{"compound": "Si dangling bond (Si_3≡Si•) with added H near the HfO2/Si(001) interface", "system": "0.6 Å beneath the top (001) surface of Si in contact with HfO2, interface 1", "method": "HSE06", "remark": "one site in one model; a nearby site is lower; a lower state of another sort isn't counted; a lower structure may be missing; this method missed its lab check", "binding energy referenced to interstitial hydrogen 7.9 Å inside the silicon (positive when bound, Fermi level at the silicon valence band edge) [eV]": 1.80}